{"compound": "S2 Ta1", "system": "two-dimensional structure, two layers, parallel, S over Ta", "method": "GGA-PBE", "density of states within about 0.2 eV of the Fermi level [states/eV per atom]": 0.483}
{"compound": "NbSe2", "system": "sheet", "method": "LDA", "density of states within about 0.2 eV of the Fermi level [states/eV per atom]": 0.890}
{"compound": "Nb1 S2", "system": "two-dimensional structure, two layers, turned 180°, S over a hollow", "method": "PBE+D3(BJ)", "density of states within about 0.2 eV of the Fermi level [states/eV per atom]": 0.830, "binding energy of the two layers [J/m²]": 0.572}
{"compound": "Cr1 Se2", "system": "two-dimensional structure", "method": "r2SCAN+rVV10", "density of states within about 0.2 eV of the Fermi level [states/eV per atom]": 0.592, "spin polarisation near the Fermi level [%]": 73.95, "largest spin moment on one atom [μB]": 2.634}
{"compound": "P1 Te2 Ti2", "system": "two-dimensional structure", "method": "LDA (VWN)", "density of states within about 0.2 eV of the Fermi level [states/eV per atom]": 0.484}
{"compound": "IrO2", "system": "sheet, two layers, parallel, O over O", "method": "r2SCAN+rVV10", "density of states within about 0.2 eV of the Fermi level [states/eV per atom]": 0.812}
{"compound": "Br2 Fe1", "system": "two-dimensional structure", "method": "r2SCAN+rVV10", "density of states within about 0.2 eV of the Fermi level [states/eV per atom]": 0.841, "spin polarisation near the Fermi level [%]": -100, "largest spin moment on one atom [μB]": 3.580}
{"compound": "S2 V1", "system": "two-dimensional structure, two layers, parallel, S over V", "method": "GGA-PBEsol", "density of states within about 0.2 eV of the Fermi level [states/eV per atom]": 0.720}
{"compound": "B2 S2 Te1", "system": "two-dimensional structure, two layers, parallel, S over a deeper S", "method": "revPBE+D3(BJ)", "density of states within about 0.2 eV of the Fermi level [states/eV per atom]": 0.289}
{"compound": "Te2 V1", "system": "two-dimensional structure, two layers, parallel, Te over a hollow", "method": "rev-vdW-DF2", "remark": "doubtful", "density of states within about 0.2 eV of the Fermi level [states/eV per atom]": 0.325, "spin polarisation near the Fermi level [%]": -23.11}
{"compound": "Nb1 S1 Se1", "system": "two-dimensional structure, two layers, parallel, Se over S", "method": "GGA-PBE", "density of states within about 0.2 eV of the Fermi level [states/eV per atom]": 0.900}
{"compound": "In2 Te3", "system": "two-dimensional structure, two layers, parallel, Te over In", "method": "LDA", "density of states within about 0.2 eV of the Fermi level [states/eV per atom]": 0.550}
{"compound": "Te2 Zr1", "system": "two-dimensional structure", "method": "LDA", "density of states within about 0.2 eV of the Fermi level [states/eV per atom]": 0.345}
{"compound": "Se1 Sn1 Te1", "system": "two-dimensional structure, two layers, turned 180°, Te over Te", "method": "PBE+D3(BJ)", "density of states within about 0.2 eV of the Fermi level [states/eV per atom]": 0.285, "binding energy of the two layers [J/m²]": 0.432}
{"compound": "TiSe2", "system": "sheet, two layers, parallel, Se over a deeper Se", "method": "LDA", "density of states within about 0.2 eV of the Fermi level [states/eV per atom]": 0.293}
{"compound": "SnTe2", "system": "sheet, two layers, parallel, Te over a deeper Te", "method": "RPBE+D3", "remark": "doubtful", "density of states within about 0.2 eV of the Fermi level [states/eV per atom]": 0.452}
{"compound": "S1 Ta1 Te1", "system": "two-dimensional structure, two layers, turned 180°, S over S", "method": "GGA-PBEsol", "density of states within about 0.2 eV of the Fermi level [states/eV per atom]": 0.737}
{"compound": "Al2 S4 Zn1", "system": "two-dimensional structure, two layers, turned 180°, S over S", "method": "vdW-DF-cx", "density of states within about 0.2 eV of the Fermi level [states/eV per atom]": 0.133}
{"compound": "CuAl2S4", "system": "sheet, two layers, turned 180°, S over S", "method": "LDA", "density of states within about 0.2 eV of the Fermi level [states/eV per atom]": 0.307}
{"compound": "ordered PtS0.5Te0.5", "system": "two-dimensional structure, two layers, turned 180°, S over Te", "method": "PBE+D3(BJ)", "density of states within about 0.2 eV of the Fermi level [states/eV per atom]": 0.468, "binding energy of the two layers [J/m²]": 0.633}
{"compound": "Co1 Te2", "system": "two-dimensional structure", "method": "LDA", "density of states within about 0.2 eV of the Fermi level [states/eV per atom]": 0.646}
{"compound": "Ga1 Sb1", "system": "two-dimensional structure, two layers, parallel, Sb over Ga", "method": "r²SCAN", "density of states within about 0.2 eV of the Fermi level [states/eV per atom]": 0.384}
{"compound": "Nb1 O1 S1", "system": "two-dimensional structure, two layers, turned 180°, O over Nb", "method": "LDA", "density of states within about 0.2 eV of the Fermi level [states/eV per atom]": 1.175}
{"compound": "NbNI", "system": "sheet, two layers, turned 180°, I over I", "method": "rev-vdW-DF2", "density of states within about 0.2 eV of the Fermi level [states/eV per atom]": 0.545}
{"compound": "Hf1 Se1 Te1", "system": "two-dimensional structure, two layers, parallel, Te over Se", "method": "GGA-PBE", "density of states within about 0.2 eV of the Fermi level [states/eV per atom]": 0.199}
{"compound": "Si1 Te2", "system": "two-dimensional structure", "method": "LDA", "density of states within about 0.2 eV of the Fermi level [states/eV per atom]": 0.447}
{"compound": "Hf1 Te2", "system": "two-dimensional structure, two layers, parallel, Te over a deeper Te", "method": "PBE+D3(BJ)", "density of states within about 0.2 eV of the Fermi level [states/eV per atom]": 0.273, "binding energy of the two layers [J/m²]": 0.498}
{"compound": "In1 N2 P1", "system": "two-dimensional structure", "method": "LDA", "density of states within about 0.2 eV of the Fermi level [states/eV per atom]": 0.234}
{"compound": "Se1 Te1 Zr1", "system": "two-dimensional structure", "method": "LDA+SOC", "density of states within about 0.2 eV of the Fermi level [states/eV per atom]": 0.278}
{"compound": "Pt3Se4Te2", "system": "sheet, two layers, parallel, Se over Te", "method": "LDA", "remark": "doubtful", "density of states within about 0.2 eV of the Fermi level [states/eV per atom]": 0.286}
{"compound": "VSSe", "system": "sheet, two layers, turned 180°, Se over V", "method": "rSCAN", "density of states within about 0.2 eV of the Fermi level [states/eV per atom]": 0.345, "spin polarisation near the Fermi level [%]": 5.26, "largest spin moment on one atom [μB]": 1.015}
{"compound": "Ge1 Pb1 Se2 Te1", "system": "two-dimensional structure, two layers, turned 180°, Se over Te", "method": "LDA", "density of states within about 0.2 eV of the Fermi level [states/eV per atom]": 0.740}